Formula & Space group & Case & Theory & Remark & Magnetic-ion PDOS normalized to the total DOS at the poorer DMFT gap edge (0 when the gap is absent or determined by a wide band) [%] \\
\hline
NdCr2AsO & I41/amd, #141 & double counting: fixed, kelvin: 600 & PBEsol+DMFT at 600 K with a fixed double counting & 4f levels left out & 0.0 \\